Computed values

r2SCAN run on monoclinic CuGe2P3 (space group Cc), (100) surface plane (remark: may be polar) finished: surface energy = 0.97 J/m²
r2SCAN+rVV10 run on rhombohedral CaIrF6 (space group R-3) finished: shear modulus = 12 GPa, Young's modulus = 32 GPa
r2SCAN+rVV10 run on α-rubidium azide (space group I4/mcm), (112) surface plane finished: surface energy = 0.26 J/m²
HSEsol run on monoclinic RbNaPbO3 (space group C2/c) finished: net magnetic moment = 0.00 μB per atom
rev-vdW-DF2 run on trigonal Sb3Te2S (space group P-3m1) finished: net magnetic moment = 0.00 μB per atom
r2SCAN run on tetragonal ErPSe4 (space group I41/acd) (remark: 4f levels left out) finished: calculated band gap = 1.73 eV
r2SCAN run on Zr2N2Se (space group P63/mmc) finished: net magnetic moment = 0.00 μB per atom
r2SCAN+U run on orthorhombic Tl2MoF5 (space group Pnma) finished: largest atomic moment = 1.71 μB, magnetisation = 0.00 T, lead of parallel spins over the best other order = -20 meV per magnetic atom
r2SCAN+U run on bridgmanite (magnesium metasilicate) (space group Pnma), (111) surface plane finished: surface energy = 1.15 J/m²
PBEsol+DMFT at 600 K with a fixed double counting, paramagnetic run on cubic TaMn3 (space group Fm-3m), double counting: fixed, bands: pbesol, kelvin: 600 finished: paramagnet's gap by DMFT = 0.0 eV, paramagnet's largest lasting local moment along one axis by DMFT = 3.30 μB, largest instantaneous local moment along one axis by DMFT = 3.54 μB
PBEsol+DMFT at 600 K with a fixed double counting run on rhombohedral Mn3Fe26 (space group R3m) finished: magnetic ions' share of the states at the poorer edge of the gap by DMFT, taken as 0 if there is no gap or a wide band sets it = 0.00 %, mean lasting moment of the Mn atoms by DMFT = 1.11 μB
HSE06 run on rhombohedral magnesium hafnate (space group R3c) finished: volume = 11.4 Å³ per atom